formula	system	functional	remark	result
neutral Ca atom interacting with a neutral Ti atom in vacuum	lowest state found, E(AB) − E(A) − E(B)	scalar-relativistic Hartree-Fock	not checked against measurements	interaction potential at an internuclear distance of 1.1 Å 59.69 eV; interaction potential at an internuclear distance of 1.2 Å 42.09 eV; interaction potential at an internuclear distance of 1.3 Å 29.78 eV; interaction potential at an internuclear distance of 1.4 Å 21.21 eV; interaction potential at an internuclear distance of 1.5 Å 15.31 eV; interaction potential at an internuclear distance of 1.6 Å 11.29 eV
neutral S atom interacting with a neutral Ca atom in vacuum	lowest state found, E(AB) − E(A) − E(B)	scalar-relativistic LDA	not checked against measurements	interaction potential at an internuclear distance of 0.15 Å 11128.1 eV; interaction potential at an internuclear distance of 0.2 Å 6379.6 eV; interaction potential at an internuclear distance of 0.25 Å 4058.1 eV; interaction potential at an internuclear distance of 0.3 Å 2790.4 eV; interaction potential at an internuclear distance of 0.35 Å 1919.5 eV; interaction potential at an internuclear distance of 0.4 Å 1355.6 eV
neutral I atom interacting with a neutral Ta atom in vacuum	lowest state found, E(AB) − E(A) − E(B)	scalar-relativistic r²SCAN	not checked against measurements; lacks spin-orbit coupling, which matters here	interaction potential at an internuclear distance of 1.8 Å 9.325 eV; interaction potential at an internuclear distance of 2 Å 1.854 eV; interaction potential at an internuclear distance of 2.2 Å -1.654 eV; interaction potential at an internuclear distance of 2.4 Å -3.097 eV
neutral He atom interacting with a neutral F atom in vacuum	lowest state found, E(AB) − E(A) − E(B)	scalar-relativistic PBE0	not checked against measurements	interaction potential at an internuclear distance of 1.2 Å 2.145 eV; interaction potential at an internuclear distance of 1.3 Å 1.390 eV; interaction potential at an internuclear distance of 1.4 Å 0.897 eV; interaction potential at an internuclear distance of 1.5 Å 0.576 eV; interaction potential at an internuclear distance of 1.6 Å 0.367 eV; interaction potential at an internuclear distance of 1.8 Å 0.143 eV
neutral Tc atom interacting with a neutral Tl atom in vacuum	lowest state found, E(AB) − E(A) − E(B)	scalar-relativistic MP2	not checked against measurements; lacks spin-orbit coupling, which matters here	interaction potential at an internuclear distance of 1.8 Å 9.343 eV; interaction potential at an internuclear distance of 2 Å 3.521 eV; interaction potential at an internuclear distance of 2.2 Å 0.952 eV; interaction potential at an internuclear distance of 2.4 Å -0.163 eV
neutral P atom interacting with a neutral Cd atom in vacuum	lowest state found, E(AB) − E(A) − E(B)	scalar-relativistic ωB97M-V	not checked against measurements	interaction potential at an internuclear distance of 0.6 Å 773.5 eV; interaction potential at an internuclear distance of 0.7 Å 475.7 eV; interaction potential at an internuclear distance of 0.8 Å 290.4 eV; interaction potential at an internuclear distance of 0.9 Å 176.7 eV; interaction potential at an internuclear distance of 1 Å 110.0 eV; interaction potential at an internuclear distance of 1.1 Å 70.26 eV
neutral Cu atom interacting with a neutral Tc atom in vacuum	lowest state found, E(AB) − E(A) − E(B)	scalar-relativistic MP2	not checked against measurements	interaction potential at an internuclear distance of 2 Å -0.346 eV; interaction potential at an internuclear distance of 2.2 Å -1.153 eV
neutral Ar atom interacting with a neutral Pt atom in vacuum	lowest state found, E(AB) − E(A) − E(B)	scalar-relativistic ωB97M-V	not checked against measurements	interaction potential at an internuclear distance of 0.7 Å 636.7 eV; interaction potential at an internuclear distance of 0.8 Å 379.7 eV; interaction potential at an internuclear distance of 0.9 Å 229.8 eV
neutral Cr atom interacting with a neutral Mo atom in vacuum	lowest state found, E(AB) − E(A) − E(B)	scalar-relativistic CCSD(T)	not checked against measurements; less sure, as one determinant describes the pair poorly	interaction potential at an internuclear distance of 0.5 Å 1665.2 eV; interaction potential at an internuclear distance of 1.2 Å 29.15 eV; interaction potential at an internuclear distance of 1.3 Å 14.66 eV; interaction potential at an internuclear distance of 1.4 Å 6.250 eV; interaction potential at an internuclear distance of 1.5 Å 1.682 eV; interaction potential at an internuclear distance of 1.6 Å -0.140 eV
an isolated pair of neutral Cr atoms	lowest electronic state found, relative to the separate atoms	scalar-relativistic r²SCAN	not checked against measurements	interaction potential at an internuclear distance of 0.5 Å 1049.1 eV; interaction potential at an internuclear distance of 0.6 Å 527.3 eV; interaction potential at an internuclear distance of 0.7 Å 275.3 eV; interaction potential at an internuclear distance of 0.8 Å 150.3 eV; interaction potential at an internuclear distance of 0.9 Å 84.56 eV; interaction potential at an internuclear distance of 1 Å 47.34 eV
neutral Li atom interacting with a neutral Ne atom in vacuum	lowest state found, E(AB) − E(A) − E(B)	scalar-relativistic PBE0	not checked against measurements	interaction potential at an internuclear distance of 0.6 Å 71.44 eV; interaction potential at an internuclear distance of 0.7 Å 43.85 eV; interaction potential at an internuclear distance of 0.8 Å 26.38 eV; interaction potential at an internuclear distance of 0.9 Å 15.79 eV; interaction potential at an internuclear distance of 1 Å 9.443 eV; interaction potential at an internuclear distance of 1.1 Å 5.663 eV
neutral Al atom interacting with a neutral Ir atom in vacuum	lowest state found, E(AB) − E(A) − E(B)	scalar-relativistic CCSD(T)	not checked against measurements	interaction potential at an internuclear distance of 0.6 Å 798.1 eV; interaction potential at an internuclear distance of 0.7 Å 471.5 eV; interaction potential at an internuclear distance of 0.8 Å 290.5 eV